Crystal  Space group  Theory  Imaginary dielectric function ε2 (interband only) at 3 eV  Imaginary dielectric function ε2 (interband only) at 5 eV
ZnIn5Ga  C2/c  r²SCAN  4.9  1.1